Calculated properties

We ran RPBE on rescaled r2SCAN geometries on a free-standing wire, 0.42 nm across and running along [110], of molybdenum (Im3̄m, No. 229) (4 atoms in one repeat length) and found that its Fermi-level DOS per atom is 0.963 states/(eV atom). When randomly placed Ag atoms on Al sites in CuAl2 (I4/mcm) (11.9 per 100 lattice sites, or 18% of the Al sites) is calculated with GGA-PBEsol, the Fermi-level DOS per atom is 0.34 states/(eV atom). We ran GGA-PBEsol on randomly distributed Pd_Ti substitutional defects in titanium disilicide (Fddd, No. 70) (c = 11.9/100 per lattice site, or 36% relative to Ti sites only) and found that its Fermi-level DOS per atom is 0.36 states/(eV atom). When a suspended (110)-oriented film, 1.75 nm in thickness, of hafnium nitride (Fm3̄m, No. 225) (thickness of 11 atomic planes) is calculated with r²SCAN (remark: magnetic here, unlike the bulk, perhaps spuriously), the Fermi-level DOS per atom is 0.315 states/(eV atom).